First-principles data

With r2SCAN meta-GGA, we obtain for Na2SiN2 [Pbcn] a hole effective mass along c of 0.95 mₑ, an effective hole mass parallel to b of 3.0 mₑ and a mh* along a of 38 mₑ.
With r2SCAN+rVV10, we obtain for C12H20N2O2 [P-1] a n(N 2p) per atom summed over filled states of 3.5 and a mean energy of the filled nitrogen 2p states measured from the valence band edge of -5.93 eV.
With r2SCAN meta-GGA, we obtain for Fr2GeF6 [P-3m1] an electron effective mass for density of states calculations of 0.45 mₑ, a CB effective density of states at 300 K of 7.7e+18 per cm³, an energy difference between the first and second conduction bands of 2.43 eV, a hole mass of 22 mₑ, a density of states effective mass of holes of 21 mₑ and a Nv at 300 K of 2.4e+21 per cm³.
With r2SCAN meta-GGA, we obtain for Ta4Cu2O11 [C2/c] an elastic stiffness constant C11 of 254 GPa, an elastic stiffness constant C12 of 221 GPa, an elastic stiffness constant C13 of 142 GPa, an elastic stiffness constant C22 of 238 GPa, an elastic stiffness constant C23 of 104 GPa and an elastic stiffness constant C33 of 363 GPa.
Calculations on YWN3 [C2/c] with r2SCAN meta-GGA yield a n(Y 4d) per atom summed over filled states of 1.3, a mean energy of the filled yttrium 4d states measured from the valence band edge of -2.38 eV, a n(W 5d) per atom summed over filled states of 3.5, a mean energy of the filled tungsten 5d states measured from the valence band edge of -3.61 eV, a n(N 2p) per atom summed over filled states of 4.1 and a mean energy of the filled nitrogen 2p states measured from the valence band edge of -2.29 eV.
With r2SCAN+rVV10, we obtain for ZnCdCs2Sb2 [Ibam] a R at λ = 450 nm of 46 %, a R at λ = 550 nm of 40 %, a R at λ = 633 nm of 34 % and a R at λ = 650 nm of 34 %.
Calculations on SrNi2P3 [P21/c] with HSE06 hybrid DFT yield a computed bandgap of 0.39 eV.
Calculations on Ir2USi2 [P4/nmm] with r2SCAN meta-GGA yield an E_form of -0.96 eV atom⁻¹.
With r2SCAN meta-GGA, we obtain for Al2Ir3Nb [P4/mmm] a (ρλ)_max (worst transport axis) of 13.9 ×10⁻¹⁶ Ω m².
With r2SCAN meta-GGA, we obtain for BiGdCa2O6 [R3] a Bi NQCC (absolute value) of 23.6 MHz and a max. NQR freq. (Bi) of 3.93 MHz.
Calculations on FeCo4La2Sr3O15 [P1] with HSE06 hybrid DFT yield a computed spin-resolved band gap (one channel) of 2.24 eV.
Calculations on NiNb2S6 [C2/m] with r2SCAN+rVV10 yield a Ni–S nearest-neighbor distance of 2.18 angstrom and a Nb–S nearest-neighbor distance of 2.47 angstrom.
With r2SCAN meta-GGA, we obtain for Cr2FeTe4 [C2/m] a D(EF) of 0.30 per eV per atom.
Calculations on FeBaSi4O10 [P4/nmm] with HSE06 hybrid DFT yield a max. abs. magnetic moment per Fe atom (within atomic spheres) of 3.45 μ_B.
Calculations on iridium-193 Mössbauer spectra of ZnIr2Hf [Fm-3m] with r2SCAN meta-GGA yield a δ(Ir) relative to metallic Ir of -0.15 mm/s and an Ir quadrupole splitting of 0.00 mm/s.
Calculations on SnGe2As3 [C2/m] with r2SCAN+rVV10 yield an elastic stiffness constant C44 of 19.3 GPa, an elastic stiffness constant C55 of 15.8 GPa, an elastic stiffness constant C66 of 35.4 GPa, an elastic stiffness constant C15 of 14.2 GPa, an elastic stiffness constant C25 of 7.9 GPa and an elastic stiffness constant C35 of 14.4 GPa.